Calculated properties

formula & symmetry & system & theory & remark & result \\
\hline
CaNi2Si2 (calcium nickel silicide) & I4/mmm, No. 139 & r2SCAN structure & DFT (r2SCAN) & - & ⟨vF⟩ 5.84 ×10⁵ m/s \\
a-SiO2 slab carrying 1.4 free OH per nm² of surface & - & etch step (*O)3Si(OH) + HF(g) + HF(g) → (*O)2SiF(OH) + *OH + HF(g) (HF breaking the Si-O back bond, with a second HF as the proton's relay), at the Si that starts bonded to O at 1.62, O at 1.64, O at 1.64 and O at 1.66 Å, whose 1.66 Å bond breaks, 1.45 nm² cell & rev-vdW-DF2//r²SCAN+rVV10 & r2SCAN+rVV10 missed its lab check on barriers; a higher saddle may lie on the way; one patch of a glass that a learned potential made; one site of one small amorphous model; other bonds change too; the surface is metastable, as it has a lower form & E_act (adsorbed reactants → TS) 1.36 eV; energy of the transition state with respect to the infinitely separated reactants 0.11 eV; Ea,rev (from adsorbed products) 2.58 eV \\